Within r2SCAN+rVV10, the (0001) surface of tetradymite Bi14Te13S8 (R-3) is found to have a semilocal electron affinity of 4.55 eV and a semilocal ionisation energy of 4.97 eV.

The (111) facet of ZrVSi (zirconium vanadium silicide) (P4/nmm, tetragonal) was studied in the study of adsorption in HSE06+D4 (starting from r2SCAN's structures), where its adsorption energy of O by HSE06+D4 equals -2.717 eV.